{"formula": "cubic Co2AlSi", "sg": "Fm-3m, #225", "xc": "r2SCAN", "bulk modulus K [GPa]": 222}